Calculated properties

Task: estimate the HSE12 result for substitutional ruthenium on the indium site in wolframite NbInO4 (1 in 4).
Answer: calculated largest spacing between adjacent energy levels near the Fermi level 2.881 eV, calculated HOMO-LUMO gap 2.881 eV, total spin moment m_s of the cell 1 μ_B and largest single-site spin moment (m_max) 0.741 μ_B

Q: What does HSE06 give for substitutional indium on the thallium site in TlAgLi2Cl6 [R3] (1 in 4) (remark: doubtful)?
A: The calculated largest spacing between adjacent energy levels near the Fermi level is 2.680 eV.